Calculated properties

compound; space group; case; method; remark; effective mass of electrons [mₑ]
Cd1 Se4 Y2; Fd-3m, #227; 2 GPa; TASK; -; 0.23
C2 K2 Pd1; P-3m1, #164; biaxially strained by -2.25% in the (10-10) plane, cell otherwise fixed; PBE; doubtful; 0.34
Al2 La1 Lu1 O6; R3, #146; -0.5% (0001) biaxial strain; optB88-vdW; doubtful; 1.46
Hg1 S2 Sn1; R3m, #160; -; r2SCAN+rVV10; -; 0.24
Pb2ZrSnO6; Amm2; -1% biaxial strain in the (001) plane; PBE; -; 0.33
Ge1 N8 Si5; I-4, #82; +1.5% (100) biaxial strain; optB88-vdW; -; 0.70
Sb2Te3; -; sheet; PBEsol; -; 0.10
O4 Si1 Sn1; P-3m1, #164; -; BLYP; -; 0.44
Li5 O1 P1; F-43m, #216; -; r2SCAN; -; 0.21
Al2 Lu1 O6 Y1; P-3m1, #164; -; r2SCAN; -; 0.41
Au3 S2 Ta1 Te2; Cmm2, #35; -2.4% (010) biaxial strain; SCAN; -; 0.24
trirutile MgTa2O6; -; -; PBEsol; doubtful: the k-points may have missed a band edge, or a crossing of bands; 1.31